Relaxed structures from a DFT study of N on P's site next to Si on Ga's site in GaP (F-43m)

They can include metastable forms and reference structures, such as a clean host or a free molecule. Learned potentials proposed many of the starting structures, and made any amorphous part.

A periodic cell (Ga127NP127Si, charge +1), relaxed in HSE06:
256
Lattice="-10.93 10.93 10.93 10.93 -10.93 10.93 10.93 10.93 -10.93" pbc="T T T"
Ga 8.229 10.935 -8.168
P 6.849 6.834 -6.815
P 12.291 6.886 -6.783
P 9.618 9.558 -6.783
P 6.837 12.292 -6.827
Ga 5.469 5.47 -5.462
Ga 10.95 5.478 -5.464
Ga 8.21 8.218 -5.464
Ga 13.482 8.311 -5.285
Ga 11.043 10.749 -5.285
P 6.875 4.142 -4.095
P 12.297 4.099 -4.101
P 9.691 6.959 -4.062
P 6.831 9.565 -4.101
N 12.179 9.447 -3.982
Si 11.128 8.396 -2.931
Ga 13.661 5.478 -2.754
Ga 8.21 10.929 -2.754
Ga 16.386 2.742 -2.735
Ga 5.488 2.756 -2.729
Ga 2.73 5.464 -2.729
Ga 8.25 5.518 -2.715
Ga 5.456 8.204 -2.739
Ga 5.475 13.654 -2.735
Ga 2.737 16.391 -2.733
P 12.259 6.959 -1.495
P 9.691 9.527 -1.495
P 1.368 1.367 -1.367
P 6.833 1.369 -1.363
P 17.757 1.374 -1.365
P 4.101 4.1 -1.363
P 9.574 4.104 -1.377
P 15.012 4.117 -1.369
P 1.363 6.82 -1.356
P 6.837 6.842 -1.377
P 4.096 9.564 -1.366
P 1.367 12.305 -1.359
P 6.849 12.28 -1.369
P 4.106 15.025 -1.365
P 1.367 17.759 -1.368
Ga 10.911 5.518 -0.053
Ga 8.25 8.179 -0.053
Ga 5.46 0 0.007
Ga 10.926 -0.003 0.001
Ga 16.406 0.002 0.011
Ga 2.732 2.728 0.007
Ga 8.197 2.736 0
Ga 13.659 2.737 -0.005
Ga 0 5.445 0.019
Ga 5.468 5.464 0
Ga 2.73 8.194 0.001
Ga 0 10.935 0.003
Ga 5.469 10.927 -0.005
Ga 2.734 13.674 0.011
Ga 0 16.395 -0.001
P 12.292 4.142 1.322
P 15.012 6.833 1.348
P 6.874 9.56 1.322
P 9.566 12.28 1.348
P 1.366 -1.366 1.37
P 6.797 -1.37 1.399
P 12.296 -1.366 1.366
P 17.784 -1.363 1.388
P -1.359 1.36 1.373
P 4.092 1.36 1.378
P 9.56 1.369 1.364
P 15.028 1.372 1.365
P 1.363 4.065 1.399
P 6.831 4.099 1.366
P -1.367 6.828 1.368
P 4.101 6.828 1.364
P 9.574 6.842 1.36
P 1.366 9.564 1.366
P -1.369 12.304 1.37
P 4.104 12.296 1.365
P 1.369 15.051 1.388
P -1.367 17.761 1.366
Ga 10.929 -2.733 2.732
Ga 16.405 -2.73 2.74
Ga 2.727 -0.005 2.749
Ga 8.19 0 2.736
Ga 13.66 0.004 2.729
Ga 5.461 2.729 2.735
Ga 16.397 2.733 2.732
Ga 10.926 2.756 2.708
Ga -2.731 5.46 2.733
Ga 2.732 5.457 2.736
Ga 8.196 5.464 2.729
Ga 13.659 5.47 2.728
Ga -0.001 8.197 2.732
Ga 5.488 8.194 2.708
Ga 10.936 8.204 2.74
Ga 2.736 10.928 2.729
Ga 8.202 10.927 2.728
Ga 0.002 13.673 2.74
Ga 5.465 13.665 2.732
Ga -2.731 16.397 2.732
Ga -0.003 19.124 2.728
Ga 5.413 -2.733 2.784
Ga -0.001 2.681 2.784
Ga 2.737 16.427 2.762
P 6.824 -4.092 4.105
P 9.563 -1.365 4.097
P 15.027 -1.366 4.097
P 6.819 1.36 4.105
P 12.293 1.382 4.082
P -1.359 4.092 4.105
P 4.092 4.087 4.105
P 9.56 4.1 4.096
P 15.028 4.1 4.093
P 1.367 6.831 4.097
P 6.833 6.828 4.096
P 12.296 6.831 4.101
P -1.375 9.565 4.09
P 4.114 9.561 4.082
P 9.563 9.564 4.101
P -4.098 12.302 4.099
P 1.366 12.295 4.097
P 6.832 12.296 4.093
P -1.364 15.047 4.115
P 4.094 15.034 4.103
P 4.011 -1.371 4.186
P 1.361 1.278 4.186
Ga 5.435 -5.433 5.46
Ga 8.199 -2.729 5.468
Ga 13.658 -2.734 5.461
Ga 5.448 -0.005 5.47
Ga 10.93 0.008 5.457
Ga 16.389 0.002 5.463
Ga -2.701 2.703 5.46
Ga 2.727 2.715 5.47
Ga 8.19 2.728 5.465
Ga 13.66 2.736 5.461
Ga -5.454 5.453 5.462
Ga 0.003 5.467 5.468
Ga 5.46 5.457 5.465
Ga 10.926 5.464 5.467
Ga -2.737 8.198 5.46
Ga 2.74 8.198 5.457
Ga 8.196 8.194 5.467
Ga -5.462 10.934 5.466
Ga -0.002 10.926 5.461
Ga 5.468 10.928 5.461
Ga -2.728 13.667 5.468
Ga 2.734 13.657 5.463
P 6.809 -6.809 6.828
P 12.296 -6.831 6.831
P 9.565 -4.101 6.829
P 15.026 -4.099 6.831
P 4.05 -4.044 6.836
P 6.826 -1.366 6.831
P 12.294 -1.364 6.829
P -1.312 1.318 6.836
P 4.011 1.278 6.836
P 9.563 1.367 6.829
P 15.027 1.368 6.83
P -4.076 4.077 6.828
P 1.366 4.094 6.831
P 6.797 4.065 6.834
P 12.296 4.099 6.831
P -6.823 6.823 6.83
P -1.369 6.833 6.829
P 4.099 6.831 6.829
P 9.552 6.82 6.834
P -4.099 9.564 6.831
P 1.368 9.562 6.829
P 6.831 9.564 6.831
P -6.815 12.312 6.834
P -1.367 12.294 6.831
P 4.1 12.295 6.83
Ga 2.552 -0.18 8.084
Ga 10.929 -8.197 8.197
Ga 8.198 -5.465 8.196
Ga 5.469 -2.736 8.2
Ga 10.931 -2.736 8.201
Ga 8.199 -0.003 8.194
Ga 13.658 0.004 8.199
Ga -0.003 2.736 8.2
Ga 5.413 2.681 8.197
Ga 10.929 2.733 8.198
Ga 8.178 5.446 8.197
Ga -2.733 5.466 8.196
Ga 2.729 5.467 8.194
Ga -5.465 8.197 8.197
Ga -0.004 8.199 8.201
Ga 5.465 8.197 8.198
Ga 10.926 8.194 8.196
Ga -8.19 10.938 8.197
Ga -2.734 10.927 8.201
Ga 2.736 10.926 8.199
Ga 8.193 10.935 8.197
Ga 0.006 13.654 8.191
P 4.05 -1.372 9.509
P 1.361 1.318 9.509
P 9.563 -6.834 9.567
P 6.831 -4.099 9.563
P 9.565 -1.365 9.565
P 6.824 1.36 9.556
P -1.367 4.099 9.563
P 4.092 4.092 9.556
P 9.56 4.096 9.564
P -4.102 6.831 9.567
P 1.367 6.833 9.565
P 6.828 6.828 9.564
P -6.831 9.565 9.563
P -1.378 9.561 9.574
P 4.107 9.565 9.571
P 9.561 9.565 9.562
P 1.366 12.294 9.564
Ga 8.199 -8.199 10.935
Ga 5.465 -5.463 10.928
Ga 2.731 -2.712 10.916
Ga 8.198 -2.732 10.93
Ga 0.02 -0.001 10.916
Ga 5.435 0.005 10.898
Ga -2.731 2.732 10.928
Ga 2.737 2.703 10.898
Ga 8.192 2.732 10.928
Ga -5.466 5.467 10.935
Ga 0 5.466 10.929
Ga 5.464 5.46 10.928
Ga -8.201 8.201 10.928
Ga -2.752 8.198 10.949
Ga 2.737 8.198 10.933
Ga 8.197 8.198 10.929
Ga -10.927 10.926 10.928
P 6.83 -6.831 12.295
P 1.368 -1.365 12.295
P 6.809 -1.363 12.273
P 4.094 1.362 12.29
P -4.099 4.097 12.295
P 1.369 4.077 12.273
P 6.831 4.099 12.297
P -6.838 6.838 12.303
P -1.37 6.831 12.298
P 4.106 6.829 12.3
Ga 5.457 -2.73 13.652
Ga 2.734 0.002 13.668
Ga 8.186 0.002 13.651
Ga 0.002 2.724 13.652
Ga 5.465 2.733 13.659
Ga -2.738 5.467 13.663
Ga 2.734 5.453 13.651
P 6.827 -4.101 15.02
P 4.1 -1.366 15.03
P 1.367 1.367 15.03
P -1.368 4.095 15.02
P 4.104 4.1 15.029
P 1.367 6.823 15.02
Ga 2.736 -2.734 16.398
Ga -0.002 0.004 16.399
Ga -2.744 2.744 16.392
Ga 2.736 2.736 16.396
Ga 0 5.461 16.39
P 1.368 -1.364 17.763
P -1.375 1.375 17.76

A periodic cell (Ga127NP127Si, net moment 1 μB), relaxed in r2SCAN:
256
Lattice="-10.9039 10.9039 10.9039 10.9039 -10.9039 10.9039 10.9039 10.9039 -10.9039" pbc="T T T"
Ga 10.908 10.89 -10.89
P 12.266 9.517 -9.517
Ga 8.183 10.899 -8.177
Ga 10.912 8.133 -8.133
P 6.824 6.813 -6.813
P 9.548 9.534 -6.811
P 12.257 6.742 -6.742
Ga 5.454 5.454 -5.454
Ga 16.334 5.45 -5.45
Ga 8.211 8.149 -5.451
Ga 13.627 8.157 -5.45
Ga 5.463 10.896 -5.453
Ga 11.04 5.273 -5.274
P 6.822 4.092 -4.092
P 17.713 4.091 -4.091
P 14.919 6.741 -4.079
P 4.091 6.817 -4.091
P 9.596 6.771 -4.098
P 6.835 9.525 -4.093
P 12.268 9.536 -4.091
P 4.096 12.263 -4.091
N 12.166 3.989 -3.987
Si 11.106 2.929 -2.928
Ga 13.45 5.273 -2.862
Ga 5.453 2.733 -2.732
Ga 16.349 2.726 -2.726
Ga 8.207 5.448 -2.746
Ga 2.726 5.457 -2.726
Ga 5.466 8.171 -2.728
Ga 10.903 8.172 -2.726
Ga 2.732 10.902 -2.727
Ga 8.179 10.905 -2.727
Ga 5.453 13.632 -2.726
Ga 2.733 16.363 -2.728
P 12.213 1.478 -1.478
P 9.655 4.035 -1.478
P 1.363 1.357 -1.357
P 6.824 1.373 -1.373
P 17.718 1.367 -1.366
P 4.09 4.091 -1.365
P 14.949 4.097 -1.418
P 1.365 6.823 -1.359
P 6.838 6.798 -1.368
P 12.275 6.772 -1.418
P 4.098 9.538 -1.363
P 9.544 9.541 -1.366
P 1.366 12.267 -1.365
P 6.815 12.269 -1.361
P 4.091 14.996 -1.363
P 1.366 17.721 -1.363
Ga 5.458 0.004 -0.003
Ga 10.897 0.05 -0.05
Ga 16.356 0.005 -0.004
Ga 2.727 2.726 -0.001
Ga 8.227 2.72 -0.05
Ga 13.625 2.746 -0.03
Ga 10.923 5.448 -0.03
Ga 0.001 5.458 0.002
Ga 5.46 5.451 -0.005
Ga 16.326 5.45 -0.034
Ga 13.628 8.149 -0.034
Ga 2.727 8.189 0.008
Ga 8.182 8.178 -0.004
Ga 0.001 10.906 -0.001
Ga 5.451 10.909 0.005
Ga 2.724 13.635 0.001
Ga 8.164 13.635 0.014
Ga 0.004 16.355 0.001
P 12.264 -1.329 1.329
P 14.975 1.369 1.34
P 6.849 4.087 1.329
P 17.702 4.093 1.343
P 9.546 6.798 1.34
P 12.27 9.525 1.343
P 6.816 -1.361 1.361
P 17.719 -1.36 1.361
P -1.362 1.362 1.363
P 4.093 1.362 1.361
P 9.55 1.373 1.354
P 1.364 4.091 1.362
P 12.269 4.092 1.356
P -1.364 6.825 1.366
P 4.095 6.817 1.36
P 14.99 6.813 1.353
P 6.817 9.541 1.361
P 1.366 9.561 1.378
P -1.36 12.27 1.362
P 4.085 12.275 1.37
P 1.364 14.995 1.368
P 6.791 14.993 1.387
P -1.356 17.716 1.37
P 4.084 17.715 1.373
Ga 5.45 -2.727 2.727
Ga 10.905 -2.706 2.707
Ga 16.362 -2.726 2.726
Ga 2.728 -0.006 2.727
Ga 8.181 0.004 2.72
Ga 13.629 0.005 2.718
Ga 0.001 2.727 2.725
Ga 5.471 2.728 2.707
Ga 10.91 2.733 2.725
Ga 16.348 2.728 2.712
Ga 2.73 5.454 2.722
Ga 8.182 5.452 2.718
Ga 13.631 5.454 2.723
Ga 0.002 8.192 2.733
Ga 5.452 8.185 2.726
Ga 10.906 8.171 2.712
Ga -2.722 10.909 2.725
Ga 8.173 10.909 2.727
Ga -0.001 13.63 2.731
Ga 2.724 16.354 2.748
Ga 2.724 10.938 2.755
Ga 5.406 13.639 2.771
Ga -2.693 16.355 2.755
P 6.805 -4.093 4.093
P 12.267 -4.076 4.077
P 4.084 -1.372 4.093
P 9.54 -1.36 4.085
P 14.995 -1.36 4.083
P 1.366 1.364 4.087
P 6.817 1.362 4.085
P 12.268 1.365 4.087
P 17.715 1.363 4.079
P -1.367 4.091 4.081
P 4.101 4.09 4.077
P 9.543 4.091 4.088
P 14.994 4.091 4.086
P -4.087 6.821 4.086
P 1.365 6.818 4.087
P 6.817 6.817 4.083
P 12.268 6.817 4.086
P 9.54 9.538 4.08
P -1.358 9.564 4.105
P 4.086 9.551 4.091
P -4.067 12.272 4.105
P 1.371 12.322 4.132
P 6.807 12.275 4.093
P -1.309 15.002 4.132
P 4.015 14.983 4.162
Ga 10.905 -5.445 5.445
Ga 8.172 -2.727 5.449
Ga 13.632 -2.722 5.448
Ga 5.45 -0.006 5.449
Ga -2.728 2.727 5.446
Ga 2.732 2.728 5.445
Ga -5.449 5.457 5.45
Ga 0 5.452 5.447
Ga 5.455 5.454 5.448
Ga 2.728 8.181 5.45
Ga 0.004 -0.001 5.454
Ga 10.903 0.002 5.451
Ga 8.179 2.726 5.451
Ga 13.634 2.726 5.452
Ga 10.904 5.457 5.452
Ga -2.722 8.186 5.452
Ga 8.169 8.19 5.451
Ga -5.445 10.909 5.452
Ga 0.02 10.934 5.455
Ga 5.422 10.938 5.453
Ga -2.697 13.65 5.455
Ga 2.547 13.767 5.63
P 12.267 -6.812 6.812
P 9.541 -4.087 6.812
P 6.79 -1.387 6.816
P 12.269 -1.361 6.813
P -1.363 1.365 6.812
P 4.09 1.364 6.812
P 9.535 1.357 6.815
P -4.088 4.091 6.813
P 1.365 4.09 6.812
P 6.816 4.091 6.813
P 12.269 4.092 6.814
P -6.803 6.828 6.815
P -1.362 6.817 6.813
P 4.091 6.818 6.813
P 9.537 6.823 6.813
P 1.365 9.548 6.812
P -4.055 9.575 6.817
P 6.799 9.561 6.811
P -6.814 12.269 6.813
P 4.045 12.322 6.806
P -1.248 12.383 6.867
Ga 10.906 -8.179 8.179
Ga 8.176 -5.454 8.173
Ga 5.406 -2.772 8.169
Ga 10.904 -2.724 8.176
Ga 2.724 -0.001 8.173
Ga 8.164 -0.014 8.173
Ga -0.002 2.728 8.179
Ga 5.453 2.727 8.176
Ga 10.902 2.725 8.176
Ga -2.725 5.454 8.179
Ga 2.73 5.452 8.178
Ga 8.176 5.459 8.177
Ga -5.432 8.198 8.177
Ga 0.006 8.179 8.171
Ga 5.444 8.193 8.176
Ga 10.905 8.18 8.178
Ga -8.177 10.905 8.179
Ga 2.722 10.934 8.158
Ga 8.178 10.906 8.177
Ga -2.676 10.954 8.184
P 9.542 -6.812 9.541
P 6.807 -4.093 9.533
P 4.085 -1.37 9.533
P 9.539 -1.363 9.539
P 1.366 1.365 9.541
P 6.814 1.362 9.539
P -1.369 4.089 9.547
P 4.096 4.092 9.545
P 9.541 4.092 9.539
P -4.087 6.819 9.542
P 1.364 6.817 9.539
P 6.811 6.825 9.541
P -6.811 9.544 9.542
P 9.542 9.541 9.543
P -1.354 9.55 9.531
P 4.071 9.564 9.536
Ga 8.178 -8.177 10.902
Ga 8.173 -2.727 10.899
Ga 0.001 0.001 10.902
Ga 5.451 -0.005 10.899
Ga 2.732 2.727 10.906
Ga 8.179 2.727 10.903
Ga -5.454 5.455 10.91
Ga -0.001 5.454 10.903
Ga 5.463 5.454 10.912
Ga -8.176 8.177 10.91
Ga -2.723 8.185 10.901
Ga 2.725 8.186 10.899
Ga 8.182 8.178 10.909
P 6.817 -1.361 12.266
P -1.365 1.365 12.267
P 4.098 1.363 12.27
P 1.365 4.091 12.265
P 6.834 4.093 12.282
P -1.364 6.819 12.265
P 4.091 6.822 12.264
Ga 8.169 -5.45 13.619
Ga 5.451 -2.726 13.623
Ga 2.727 -0.008 13.619
Ga 0 2.728 13.628
Ga 5.466 2.729 13.637
Ga -2.732 5.455 13.631
Ga 2.728 5.457 13.626
P 4.095 -1.36 14.99
P 1.365 1.359 14.985
P -1.363 4.092 14.991
P 4.091 4.091 14.991
Ga 0 -0.002 16.35
Ga 2.73 -2.722 16.354
Ga -2.728 2.731 16.358
Ga 2.725 2.726 16.351
P 1.364 -1.361 17.717
P -1.362 1.363 17.716

A periodic cell (Ga127NP127Si, net moment 1 μB), relaxed in HSE06:
256
Lattice="-10.93 10.93 10.93 10.93 -10.93 10.93 10.93 10.93 -10.93" pbc="T T T"
P 9.609 12.241 -9.572
Ga 11.117 8.384 -8.336
Ga 8.206 10.931 -8.196
P 9.609 9.556 -6.886
P 6.839 6.836 -6.838
P 6.833 12.294 -6.833
Ga 5.471 5.467 -5.468
Ga 10.932 5.496 -5.498
Ga 8.228 8.2 -5.498
Ga 13.642 8.203 -5.496
Ga 5.466 10.93 -5.465
Ga 10.935 10.91 -5.496
P 6.83 4.098 -4.097
P 12.293 4.116 -4.118
P 4.1 6.823 -4.094
P 9.567 6.835 -4.107
P 6.849 9.561 -4.118
P 12.295 9.562 -4.105
P 4.099 12.299 -4.097
Ga 5.461 2.729 -2.731
Ga 10.929 2.742 -2.742
Ga 16.401 2.729 -2.73
Ga 2.731 5.451 -2.723
Ga 8.199 5.467 -2.738
Ga 13.661 5.474 -2.746
Ga 5.474 8.197 -2.742
Ga 10.929 8.197 -2.734
Ga 2.732 10.931 -2.733
Ga 8.206 10.929 -2.746
Ga 5.461 13.669 -2.73
Ga 2.724 16.442 -2.685
P 12.295 1.372 -1.373
P 17.769 1.36 -1.361
P 9.558 4.097 -1.367
P 15.03 4.104 -1.375
P 1.365 6.83 -1.367
P 6.829 6.826 -1.367
P 12.295 6.831 -1.368
P 4.104 9.563 -1.373
P 9.563 9.563 -1.368
P 6.836 12.298 -1.375
P 4.092 15.037 -1.361
P 6.808 1.362 -1.347
P 4.094 4.076 -1.347
P 1.379 17.838 -1.29
Ga 10.931 0.001 -0.003
Ga 16.398 -0.004 0.003
Ga 2.712 2.702 0.006
Ga 8.19 2.729 0.002
Ga 13.663 2.736 -0.005
Ga 19.158 2.699 0.003
Ga -0.001 5.463 0
Ga 5.461 5.458 0.002
Ga 10.926 5.463 -0.001
Ga 2.733 8.199 -0.003
Ga 8.195 8.194 -0.001
Ga 13.663 8.194 0.002
Ga 5.468 10.931 -0.005
Ga 10.926 10.931 0.002
Ga 2.728 13.666 0.003
Ga 0.003 16.42 0.003
Ga 5.431 16.426 0.003
Ga 0.187 -0.139 0.187
P 17.769 -1.367 1.366
P 3.98 1.248 1.424
P 9.563 1.366 1.366
P 15.028 1.368 1.364
P 1.365 4.092 1.365
P 6.797 4.065 1.37
P 12.295 4.099 1.366
P -1.367 6.83 1.366
P 4.098 6.831 1.366
P 9.552 6.82 1.367
P 1.364 9.565 1.365
P 6.831 9.563 1.366
P 12.294 9.562 1.367
P 4.1 12.296 1.364
P 1.365 15.037 1.366
P -1.29 17.838 1.379
P 4.043 17.807 1.358
N 1.473 -1.259 1.473
Si 2.532 -0.2 2.533
Ga 10.931 -2.736 2.734
Ga 16.398 -2.729 2.729
Ga 8.197 -0.006 2.727
Ga 13.662 0.002 2.735
Ga 0.005 2.702 2.713
Ga 5.415 2.683 2.741
Ga 10.93 2.733 2.735
Ga 16.396 2.732 2.733
Ga 8.178 5.446 2.732
Ga -2.724 5.451 2.732
Ga 2.726 5.465 2.727
Ga 13.662 5.465 2.734
Ga -0.004 8.199 2.734
Ga 5.465 8.198 2.735
Ga 10.924 8.192 2.733
Ga -2.733 10.931 2.733
Ga 2.734 10.93 2.735
Ga 8.197 10.93 2.734
Ga 0.003 13.666 2.729
Ga 5.464 13.664 2.733
Ga -2.685 16.443 2.724
Ga 2.733 16.404 2.734
P 3.98 -1.309 3.981
P 1.423 1.248 3.981
P 1.358 17.807 4.044
P 6.808 -4.079 4.094
P 12.295 -4.105 4.104
P 9.563 -1.367 4.098
P 15.028 -1.368 4.1
P 6.823 1.358 4.09
P 12.298 1.374 4.106
P -1.347 4.076 4.094
P 4.09 4.091 4.09
P 9.56 4.098 4.101
P 15.029 4.1 4.102
P -4.094 6.823 4.1
P 1.365 6.831 4.098
P 6.83 6.828 4.101
P 12.294 6.831 4.1
P -1.373 9.563 4.104
P 4.106 9.566 4.106
P 9.563 9.562 4.1
P -4.098 12.299 4.099
P 1.364 12.296 4.1
P 6.832 12.297 4.102
P -1.362 15.037 4.092
P 4.096 15.031 4.097
Ga 5.415 0.008 5.415
Ga 2.74 2.683 5.415
Ga 5.461 -5.463 5.462
Ga 10.929 -5.475 5.475
Ga 8.19 -2.731 5.461
Ga 13.663 -2.737 5.468
Ga 10.93 0.002 5.465
Ga -2.731 2.729 5.462
Ga 8.192 2.731 5.463
Ga 13.659 2.748 5.48
Ga -5.469 5.467 5.471
Ga 0.001 5.458 5.461
Ga 5.463 5.46 5.463
Ga 10.928 5.468 5.473
Ga -2.743 8.197 5.475
Ga 2.734 8.198 5.465
Ga 8.2 8.196 5.473
Ga -5.466 10.93 5.466
Ga -0.005 10.931 5.468
Ga 5.48 10.927 5.48
Ga -2.731 13.669 5.462
Ga 2.732 13.664 5.464
P 12.293 -6.85 6.849
P 6.83 -6.83 6.83
P 4.094 -4.079 6.809
P 9.558 -4.099 6.83
P 6.797 -1.362 6.797
P 12.295 -1.367 6.831
P -1.347 1.362 6.809
P 4.09 1.358 6.824
P 9.56 1.369 6.83
P -4.098 4.098 6.83
P 1.37 4.065 6.797
P 6.83 4.098 6.831
P -6.838 6.836 6.84
P -1.367 6.826 6.83
P 4.101 6.828 6.83
P 9.569 6.837 6.843
P -4.118 9.561 6.849
P 1.365 9.563 6.831
P -6.834 12.294 6.834
P -1.375 12.298 6.836
P 4.101 12.297 6.833
P 12.298 4.124 6.857
P 6.856 9.566 6.857
Ga 10.932 -8.231 8.229
Ga 8.199 -5.47 8.199
Ga 5.461 -2.731 8.191
Ga 10.926 -2.733 8.195
Ga 2.726 -0.006 8.198
Ga 8.178 0 8.179
Ga 0.001 2.729 8.191
Ga 5.463 2.731 8.192
Ga 10.928 2.74 8.2
Ga 2.732 5.446 8.179
Ga -2.738 5.467 8.199
Ga 8.199 5.467 8.2
Ga -5.499 8.2 8.229
Ga -0.001 8.194 8.195
Ga 5.472 8.196 8.2
Ga 10.933 8.201 8.223
Ga -8.197 10.931 8.206
Ga -2.747 10.929 8.207
Ga 2.733 10.93 8.197
Ga 8.245 10.922 8.245
P 9.567 -6.839 9.568
P 6.829 -4.099 9.559
P 4.098 -1.367 9.563
P 9.552 -1.365 9.552
P 1.365 1.366 9.563
P 6.83 1.369 9.561
P 12.294 1.368 9.563
P -1.367 4.097 9.559
P 4.101 4.098 9.561
P 9.569 4.11 9.57
P -4.107 6.835 9.568
P 1.367 6.82 9.552
P 6.842 6.837 9.57
P -6.887 9.555 9.61
P -1.368 9.563 9.563
P 4.1 9.562 9.563
P 9.64 9.577 9.64
P -9.572 12.241 9.61
Ga 5.474 -5.475 10.93
Ga 8.195 -2.733 10.927
Ga 5.465 0.002 10.93
Ga 10.924 0 10.924
Ga -2.743 2.742 10.93
Ga 2.734 2.733 10.93
Ga 8.2 2.74 10.929
Ga -0.001 5.463 10.927
Ga 5.472 5.468 10.929
Ga -2.735 8.197 10.93
Ga 2.732 8.192 10.924
Ga 8.222 8.201 10.933
Ga -5.496 10.91 10.936
Ga -8.337 8.384 11.117
P 6.849 -6.85 12.293
P 4.104 -4.105 12.295
P 6.831 -1.367 12.296
P -1.373 1.372 12.295
P 4.106 1.374 12.298
P 9.563 1.368 12.295
P -4.118 4.116 12.293
P 1.365 4.099 12.296
P 6.856 4.124 12.299
P -1.368 6.831 12.296
P 4.1 6.831 12.295
P -4.106 9.562 12.295
P 1.367 9.562 12.295
Ga -5.496 8.203 13.642
Ga 5.468 -2.737 13.663
Ga 2.735 0.002 13.662
Ga -0.005 2.736 13.663
Ga 5.48 2.748 13.66
Ga -2.747 5.474 13.662
Ga 2.733 5.465 13.663
P 4.1 -1.368 15.029
P 1.364 1.368 15.029
P -1.375 4.104 15.03
P 4.101 4.1 15.029
Ga 2.728 -2.729 16.398
Ga 0.003 -0.004 16.398
Ga -2.731 2.729 16.401
Ga 2.732 2.732 16.396
P 1.365 -1.367 17.769
P -1.362 1.36 17.77
